First-principles data

[r2SCAN+rVV10] Cl₇HS (P-1, #2): n-type DOS effective mass = 1.3 m_0, CB effective density of states at room temperature = 3.8e+19 cm^-3, energy offset of the second conduction band from the first = 0.04 eV, effective mass (holes) = 4.9 m_0, m*_DOS,h = 7.4 m_0, effective density of states in the valence band at room temperature = 5.1e+20 cm^-3
[r2SCAN+U] CrO₆PaTi (P-31c, #163): n-type DOS effective mass = 5.9 m_0, CB effective density of states at room temperature = 3.6e+20 cm^-3, energy of the next same-spin conduction band above the lowest conduction band = 0.00 eV, energy offset to the CBM of the other spin channel = 0.43 eV, effective mass (holes) = 2.9 m_0, m*_DOS,h = 2.9 m_0
[r²SCAN] pyrite-type GeN₂: n-type DOS effective mass = 2.2 m_0, CB effective density of states at room temperature = 8.2e+19 cm^-3, energy offset of the second conduction band from the first = 1.09 eV, effective mass (holes) = 0.56 m_0, m*_DOS,h = 2.2 m_0, effective density of states in the valence band at room temperature = 8.3e+19 cm^-3
[r²SCAN] B₁₂Ba₈Ga₁₀O₄₁ (P-1, #2): n-type DOS effective mass = 0.53 m_0, CB effective density of states at room temperature = 9.8e+18 cm^-3, energy offset of the second conduction band from the first = 1.29 eV, effective mass (holes) = 24 m_0, m*_DOS,h = 14 m_0, effective density of states in the valence band at room temperature = 1.3e+21 cm^-3